DFT results

Within DFT-PBE, δ-titanium mononitride (+2% biaxial strain in the (110) plane) is found to have a density of states within about 0.2 eV of the Fermi level of 0.445 states/eV per atom, a mean Fermi velocity of 6.710 10⁵ m/s, an energy relative to the unstrained cell of 13.10 meV/atom and a mean in-plane stress, positive in tension of 10.58 GPa. Ba₂FeNbO₆ (BFN) (P4/mmm) (-2% biaxial strain in the (001) plane) was studied in PET-OMat-S (machine-learned potential), where its volume equals 13.7 Å³ per atom. BiScO₃ (bismuth scandate) (R3c) (on the lattice of BiFeO3) was studied in MS2, where its calculated band gap equals 3.09 eV. A 2D form of BiSBr (bismuth sulfide bromide) (-1.5% biaxial strain in its plane) was studied in DFT-PBE, where its energy relative to the unstrained cell equals 3.220 meV/atom and its mean in-plane stress, positive in tension equals -0.904 N/m.